Calculated properties

According to HISS, monoclinic bismuth chromium chloride BiCrCl6 (C2) (uud state) has a magnetic moment per atom of 0.1 μB per atom.

According to HSE12, tetragonal Ti4CoAg3 intermetallic (P4/mmm) has a magnetic moment per atom of 0.6 μB per atom.

According to AM05, tetragonal Co3Pt intermetallic (I4/mmm) (uniaxially strained by -4.5% along [001]) has a magnetic moment per atom of 1.4 μB per atom.

At the r²SCAN level, tetragonal Sc5MnPd4 intermetallic (P4/mmm) shows a magnetic moment per atom of 0.3 μB per atom.

According to LDA, OsF6 (R-3) has a magnetic moment per atom of 0.3 μB per atom.

According to r²SCAN, UGeSe (I4/mmm) has a magnetic moment per atom of 0.8 μB per atom.

At the r²SCAN level, tetragonal cerium iridium palladium silicide Ce2Ir3PdSi4 (P-4m2) (P = 5 GPa) shows a magnetic moment per atom of 0.1 μB per atom.

At the HSE06 level, tetragonal europium palladium silicide EuPd2Si2 (P4/nmm) shows a magnetic moment per atom of 1.4 μB per atom.

According to LDA, orthorhombic Br10 Cl2 Cs3 Ir2 Rb1 (Pmm2) (P = 8 GPa) (remark: doubtful: the smearing may have much effect on the result) has a magnetic moment per atom of 0.0 μB per atom.

According to r²SCAN, tetragonal CoPt2 intermetallic (I4/mmm) (+2% biaxial strain in (001), no Poisson relaxation) has a magnetic moment per atom of 0.9 μB per atom.

At the PBEsol level, tetragonal TiNb2Pb intermetallic (P42/mmc) shows a magnetic moment per atom of 0.0 μB per atom.

According to r²SCAN, Co3Zn2 (P4/mmm) (remark: doubtful) has a magnetic moment per atom of 0.9 μB per atom.

At the r²SCAN level, rhombohedral NbW2Mo3Co7 intermetallic (R3m) ((0001) biaxial strain, ε = -2.4%) shows a magnetic moment per atom of 0.8 μB per atom.

According to PBEsol, Nb3VO8 (Pmmm) has a magnetic moment per atom of 0.2 μB per atom.

At the PBEsol level, Cs2IrF6 (Fm-3m) (+1% biaxial strain in the (111) plane) shows a magnetic moment per atom of 0.1 μB per atom.

At the PBEsol level, MnFe11Ir4 (Pm-3m) (+1.6% biaxial strain in the (001) plane, other dimensions held) shows a magnetic moment per atom of 2.2 μB per atom.

At the r²SCAN level, Co3Pt5 (P4/mmm) shows a magnetic moment per atom of 1.0 μB per atom.

At the HSE06 level, hexagonal CrSn2 intermetallic (P6222) shows a magnetic moment per atom of 1.2 μB per atom.

At the HSE06 level, monoclinic Fe2Co3Pt4 intermetallic (C2/m) shows a magnetic moment per atom of 1.6 μB per atom.

According to rSCAN, tetragonal MnCo2Ga3 intermetallic (P4/mmm) (P = 8 GPa) has a magnetic moment per atom of 0.4 μB per atom.

At the PBEsol level, trigonal CoNi2Cu2 intermetallic (P-3m1) shows a magnetic moment per atom of 0.5 μB per atom.

According to HISS, monoclinic B3 C1 Fe1 Mn3 (Pm) ((001) biaxial strain, ε = +2.4%) has a magnetic moment per atom of 1.4 μB per atom.

At the PBEsol level, tetragonal Ti2Co3Ni2Al3 intermetallic (P4mm) (P = 8 GPa) shows a magnetic moment per atom of 0.0 μB per atom.

At the LDA level, Ba3MnSb2O6 (P-3m1) (at 9 GPa) shows a magnetic moment per atom of 0.4 μB per atom.